DFT (r2SCAN) run on YLaSiN2O2 in P3m1 finished: formation energy per atom = -2.18 eV atom⁻¹
DFT-PBEsol run on TiTaN in P4/nmm finished: formation energy per atom = -0.92 eV atom⁻¹
RPA@r2SCAN run on CoMn3Ta2 in R-3m finished: formation energy per atom = -0.22 eV atom⁻¹
DFT (r2SCAN) run on Cd8Ge in I4/mmm finished: formation energy per atom = 0.08 eV atom⁻¹
mBEEF run on Hf2ZrVO8 in P-42m finished: formation energy per atom = -3.44 eV atom⁻¹
MACE-MPA-0 (machine-learned potential) run on PbPt5Ge in P4/mmm finished: formation energy per atom = -0.23 eV atom⁻¹
DFT (LDA) run on MgHg3S4 in Amm2 finished: formation energy per atom = -0.59 eV atom⁻¹
DFT-PBEsol run on Sn2CuNi4Sb in I4/mmm finished: formation energy per atom = 0.21 eV atom⁻¹
DFT (LDA) run on GeBi2Se2Te2 in R-3m finished: formation energy per atom = -0.02 eV atom⁻¹
MACE-MPA-0 (machine-learned potential) run on NiPd2IrSi4 in Pm finished: formation energy per atom = -0.56 eV atom⁻¹
PET-OMAD-S (machine-learned potential) run on Al3Pd2Y in P6/mmm finished: formation energy per atom = -0.87 eV atom⁻¹
PET-OMat-S (machine-learned potential) run on CoV4Nb in F-43m finished: formation energy per atom = 0.17 eV atom⁻¹
MS-PBEl run on InAlS3 in Pm-3m finished: formation energy per atom = -0.11 eV atom⁻¹
WC run on NbMnGaC in P-6m2 (remark: doubtful: it includes the strain energy of another functional's geometry) finished: formation energy per atom = -0.35 eV atom⁻¹
SG4 run on CaHgSn in P63/mmc finished: formation energy per atom = -0.54 eV atom⁻¹
DFT (r2SCAN) run on NiCo2Ru in Cm (remark: doubtful: it includes the strain energy of another functional's geometry) finished: formation energy per atom = 0.15 eV atom⁻¹
DFT-PBEsol run on AlVO3 in P6_3/mmc finished: formation energy per atom = -2.65 eV atom⁻¹
DFT (r2SCAN) run on RuLaC2 in P4_1 finished: formation energy per atom = -0.31 eV atom⁻¹
DFT (r2SCAN) run on PbCa3H2 in Cmcm finished: formation energy per atom = -0.73 eV atom⁻¹
DFT-PBEsol run on Cr2HfTaC2N2 in C2/m finished: formation energy per atom = -0.67 eV atom⁻¹
r2SCAN+D3(BJ) run on Ti3STe5 in P3m1 finished: formation energy per atom = -0.95 eV atom⁻¹
DFT-PBEsol run on NaScSn2O6 in P4/mmm finished: formation energy per atom = -1.89 eV atom⁻¹
SCAN+rVV10 run on Sn2Pd7AgAu2 in Cm (remark: doubtful: it includes the strain energy of another functional's geometry) finished: formation energy per atom = -0.27 eV atom⁻¹
RPA@r2SCAN run on MoGeO2 in P3m1 finished: formation energy per atom = -1.16 eV atom⁻¹